compound	case	theory	remark	result
bare amorphous Al2O3 substrate	C atom (in C2H5O; bonded to 3 H and C) of reacted EtOH (split into C2H5O (on Al) and H (on O)), adsorbed at a surface density of 0.90 × 10¹⁴ per cm²	HSE06 ΔSCF on r²SCAN+rVV10 geometries	not checked against measurements; one small patch, and a learned potential made the glass; other products may be lower	core-level C 1s binding-energy shift (relative to C bonded to 3 H and C in gaseous EtOH) -0.80 eV
SiO2(101) (α-cristobalite, single SiOH: 4.9 nm⁻²)	C atom (in C12H31GaN3; bonded to 3 H and C; C-C 1.53 Å; one of 5 alike) of reacted Ga(NEt2)3 (turned into C12H31GaN3 (with H from the slab, on O)), adsorbed at a surface density of 0.61 × 10¹⁴ per cm²	HSE06 ΔSCF on r²SCAN+rVV10 geometries	not checked against measurements; other products may be lower	core-level C 1s binding-energy shift (relative to C bonded to 3 H and C in gaseous Ga(NEt2)3) 0.25 eV
a-HfO2 functionalized with OH at 6.7 groups/nm²	C atom (in C4H10O3P; bonded to 3 H and C) of reacted BuPO3H2 (split into C4H10O3P (on Hf) and H (on O)), adsorbed at a surface density of 0.42 × 10¹⁴ per cm²	PBEsol ΔSCF on r²SCAN+rVV10 geometries	not checked against measurements; one small patch, and a learned potential made the glass; other products may be lower	core-level C 1s binding-energy shift (relative to C bonded to 3 H and C in gaseous BuPO3H2) -1.13 eV
(2×1)-reconstructed Si(100) surface with each dimer atom capped by one Br	C atom (in CH3; bonded to 3 H, and to Si of the surface) of reacted AlMe2Cl (split into CH3AlBrCl (with Br from the slab, with no bond to the surface) and CH3 (on Si)), adsorbed at a surface density of 0.85 × 10¹⁴ per cm²	HSE06 ΔSCF on r²SCAN+rVV10 geometries	not checked against measurements; other products may be lower	core-level C 1s binding-energy shift (relative to C bonded to 3 H and Al in gaseous AlMe2Cl) -1.28 eV